Calculated properties

We ran r2SCAN on a (114)-oriented tetragonal Bi2TbO4Br surface (P4/mmm) (BiO2-terminated, with TbBr beneath) and found that its surface energy is 0.78 J/m2. When interstitial H in Ag3PS4 (Pmn21) is calculated with HSE06, the transition level above valence band (+1/-1) is 1.50 eV and the transition level below conduction band (+1/-1) is 0.74 eV. When a Rb vacancy defect in trigonal ordered Rb0.5Na0.5ZnP (P-3m1) is calculated with HSE06, the transition level above valence band (0/-1) is 0.04 eV and the transition level below conduction band (0/-1) is 1.57 eV. We ran r2SCAN on a (011)-oriented orthorhombic AgDySe2 surface (P212121) (Ag-terminated, with Se beneath, from the bulk band edges) (remark: 4f levels left out) and found that its ionization energy is 5.48 eV. When Mn on Li's site in LiCuO (I4/mmm) is calculated with r2SCAN with HSE06 band edges, the unpaired electrons (charge +1) is 5 and the unpaired electrons (charge 0) is 4. When a (010)-oriented orthorhombic Ti5La5O17 surface (Pnnm) (O-terminated, with LaO beneath) is calculated with r2SCAN, the work function is 3.28 eV. We ran r2SCAN on a (21-30)-oriented hexagonal NdPO4 surface (P6222) (terminated by O (out of NdPO6), with O, NdP (out of Nd2P2O2), O, 3 O (out of NdPO6), O, O, Nd2P2O (out of Nd2P2O2) and O beneath, from the bulk band edges) (remark: 4f levels left out) and found that its ionization energy is 7.80 eV. We ran r2SCAN on a neutral Zr vacancy defect in cubic ordered BaZr0.5Ti0.5O3 (Fm-3m) (Zr-rich conditions) and found that its formation energy is 14.18 eV.